DFT results

## single oxygen vacancy with 2 extra H near the amorphous SiO<sub>2</sub>/amorphous InGaZnO<sub>4</sub> heterointerface (model 2), at a depth of 1.8 Å in amorphous SiO<sub>2</sub> from interface 2
r²SCAN results
remark: one site in one model; the passivant doesn't stay bonded at the defect; its depth differs with its charge; not checked against measurements
dissociation energy into 2 separate interstitial H atoms 5.0 Å into amorphous SiO<sub>2</sub> (positive if bound), Fermi level at the valence band maximum of amorphous InGaZnO<sub>4</sub>: 0.46 eV